First-principles data

The reaction HfCp(NMe2)3 → Hf(C5H5)(NMe2)2* + NMe2* (HfCp(NMe2)3 = (cyclopentadienyl)tris(dimethylamido)hafnium) at a full inhibitor layer of bis(dimethylamino)dimethylsilane (bound by SiMe2(NMe2)2 → SiC4H12N* + C2H6N*; 1.3 per nm²) on bare W(110) surface (1.48 nm² of surface per supercell) was studied in r2SCAN+rVV10 (remark: an unconfirmed saddle; the inhibitors move aside, over an unknown barrier), where its Bader charge of the reacting W atom at the transition state equals 0.22 e, its Bader charge of the reacting Hf atom at the transition state equals 2.25 e and its Bader charge of the reacting N atom at the transition state equals -1.16 e. Within r2SCAN+rVV10, the reaction C2H3O2* + H* → AcOH at a full inhibitor layer of acetic acid (bound by AcOH + OH* → C2H3O2* + H2O; 3.4 per nm²) on amorphous WO$_{3}$ with an OH density of 4.1 nm⁻², as a model of native W oxide (1.46 nm² of surface per supercell) (remark: one patch of a glass that a learned potential made) is found to have a Bader charge of the reacting W atom at the transition state of 3.17 e and a Bader charge of the reacting H atom at the transition state of 0.68 e.